First-principles data

[r2SCAN+rVV10] a-SiO₂ (4.1 OH/nm²), band of the antisymmetric deformation of CH3 bonded to Si (4 modes per cell) at the reacting site after the step O-H* + SiMe3(OMe) → O-SiMe2(OMe)* + CH4, computational cell 1.5 nm² in area (remark: such values missed their lab check in r2SCAN+rVV10; one small patch, and a learned potential made the glass; the product may have lower forms): intensity-weighted band centre (harmonic) = 1445 cm^-1, vibrational wavenumber in the harmonic approximation with hydrogen exchanged for deuterium = 1042 cm^-1